Simulation summary

[r2SCAN] K2Ac2Hf3O10 in I4/mmm: electron band mass = 0.55 m0
[r²SCAN+rVV10] C8H8O14P2Sn4 in P21/c: n(Sn 5s) per atom summed over filled states = 1.7, mean energy of the filled tin 5s states measured from the valence band edge = -3.51 eV, n(Sn 5p) per atom summed over filled states = 1.1, mean energy of the filled tin 5p states measured from the valence band edge = -3.41 eV, n(H 1s) per atom summed over filled states = 0.7, mean energy of the filled hydrogen 1s states measured from the valence band edge = -5.37 eV
[r2SCAN] CsCa(CO3)2 in C2/c: average Bader volume per Cs atom = 35.0 Å³, average Bader volume per Ca atom = 12.3 Å³, average Bader volume per C atom = 3.1 Å³, average Bader volume per O atom = 17.3 Å³
[r2SCAN] TaWMo in P3m1: imaginary dielectric function ε_2 (interband only) at 0.5 eV = 60, imaginary dielectric function ε_2 (interband only) at 0.75 eV = 40, imaginary dielectric function ε_2 (interband only) at 1 eV = 36, imaginary dielectric function ε_2 (interband only) at 1.25 eV = 34, imaginary dielectric function ε_2 (interband only) at 1.5 eV = 30, imaginary dielectric function ε_2 (interband only) at 2 eV = 24
[r2SCAN] CrN in P63/mmc: Weiss constant θ = -1080 K
[r²SCAN+rVV10] RbSb2F7 in P21/c: n(Rb 4p) per atom summed over filled states = 6.0, mean energy of the filled rubidium 4p states measured from the valence band edge = -8.14 eV, n(Sb 5s) per atom summed over filled states = 1.6, mean energy of the filled antimony 5s states measured from the valence band edge = -5.17 eV, n(Sb 5p) per atom summed over filled states = 1.2, mean energy of the filled antimony 5p states measured from the valence band edge = -3.83 eV
[r²SCAN+U+rVV10] FePCl8 in Pbcm: separation of the two highest valence bands in the VBM spin channel = 0.00 eV
[r²SCAN+U] Mn2FeTa6O18 in C2/m: formation energy from the elements = -2.95 eV per atom